First-principles data

We ran GW (G0W0 from r²SCAN) on Ag2HgS3SeSi (Cm) and found that its calculated band gap is 1.45 eV.
We ran HSE06 hybrid DFT on ClORb3 (Pnma) and found that its calculated least direct gap is 2.67 eV.
We ran r2SCAN meta-GGA on the (110) surface of Bi2(SO3)2(SO4) (C2/c) and found that its surface energy is 0.26 J/m2.
When spinel Al2HgS4 is calculated with r2SCAN meta-GGA, the density is 4.63 g/cm³, the energy above competing phases is 19 meV/atom and the cohesive energy is 3.75 eV/atom. In experiments on it, the density is 4.68 g/cm³ (spinel, metastable high-pressure phase, X-ray density).
When AgHfRbTe3 (P21/m) is calculated with G0W0 from r²SCAN (with r²SCAN's spin-orbit coupling added), the calculated least direct gap by G0W0 with spin-orbit coupling is 0.95 eV and the calculated excess of the least direct gap over the band gap by G0W0 with spin-orbit coupling is 0.04 eV.
When Ba2NF (R-3m) is calculated with HSE06 hybrid DFT, the calculated least direct gap is 1.91 eV and the calculated band gap with spin-orbit coupling is 1.89 eV.
We ran r2SCAN meta-GGA on NbNi12Sb3 (P4/mmm) and found that its volume is 12.5 Å³/atom.
When the (11-20) surface of MgTe6O13 (R-3) is calculated with r2SCAN meta-GGA, the surface energy is 0.42 J/m2.
We ran HSE06 hybrid DFT on Ca4H6O (P63mc) and found that its volume is 14.2 Å³/atom.
We ran r²SCAN+U on Mg2MnF6 (P-31m) and found that its density is 3.49 g/cm³ and its energy above competing phases is 23 meV/atom.
We ran r2SCAN meta-GGA on AgGaSe4Sn (I-4) and found that its formation energy is -0.49 eV/atom.
We ran r2SCAN meta-GGA on the (10-11) surface plane of P2TiW (P-3m1) and found that its work function is 3.31 eV.